Simulation summary

half-Heusler CoMnSb
functional: PBE
density of states N(E) averaged over approximately E_F ± 0.4 eV: 0.632 states/eV per atom
largest local spin magnetic moment μ_spin: 3.212 μ_B

SnNi3 (100) surface (Pmmn), 8.4 Å slab
functional: r2SCAN
vacuum work function: 4.8 eV